1. V2MoAl [P42/mmc, tetragonal]: MS1 formation energy -0.17 eV/atom
2. Ta2AuNiCu2In2 [P-4m2, tetragonal]: HSE (remark: without LO-TO splitting) maximum zone-center phonon frequency (no LO-TO splitting) 203 cm⁻¹
3. Ir6CdAl5 [Cmmm, orthorhombic]: HSE (remark: doubtful: it includes the strain energy of another functional's geometry) formation energy -0.95 eV/atom
4. Gd3Si7 [Cmmm, orthorhombic]: GGA-PBEsol mean atomic volume 18.5 A^3/atom
5. Mn2Cr3GaS8 [R-3m, rhombohedral]: rev-vdW-DF2 (remark: not the ground state) average DOS within approximately ±0.4 eV of the Fermi level 0.242 states/eV per atom, spin polarisation in the vicinity of the Fermi level 53.89 %, highest spin magnetic moment among all atomic sites 4.049 μB
6. Ti2MnFeCu2Al2 [P-4m2]: MACE-MPA-0 (machine-learned potential) formation energy -0.28 eV/atom
7. SrMnO3 [R-3c, rhombohedral], FM state: r²SCAN+SOC highest spin magnetic moment among all atomic sites 2.726 μB, largest absolute orbital contribution to an atom's magnetic moment 0.019 μB; vs experiment: SrMnO3 (cubic perovskite, Pm-3m): ordered moment = 2.6 μB (for Mn)
8. Ag4HF3 [Pm-3m]: evGW0@PBEsol calculated Eg (direct) 1.363 eV